Computed values

CaIrNiP2 [I-4m2], (100) surface, 9.9 Å film / PBEsol / specific surface energy 1.17 J m-2
Ni2ZrMg [#38], (010) facet, 5.0 Å slab / r2SCAN+rVV10 / work function 3.95 eV
Sc2SbTe [#194], (11-20) facet, 6.1 Å slab / r2SCAN / near-Fermi-level density of states (DOS, window half-width ≈ 0.2 eV) 0.650 states/eV per atom
Y5Ru2O12 [C2/m] / PBEsol / E_form -2.80 eV/atom
RuCo7Ni4 [P3m1] / PBEsol / lattice parameter a 2.492 angstrom / lattice constant c 23.86 angstrom
Ir2RuNb [#123], neutral Ir monovacancy, calculated in a cell of 32 atoms / r2SCAN / near-Fermi-level density of states (DOS, window half-width ≈ 0.4 eV) 0.717 states/eV per atom
HfAg2BaSe4 [#23] / r2SCAN / lattice parameter a 6.881 angstrom / lattice parameter b 7.682 angstrom / lattice constant c 8.601 angstrom / ρ_calc 6.191 g/cc / mean NN distance 2.644 angstrom / shortest interatomic distance 2.518 angstrom
VCuK2S4 [#70], (100) facet, 5.3 Å slab / r2SCAN+rVV10 / largest local spin magnetic moment μ_spin 1.742 Bohr magnetons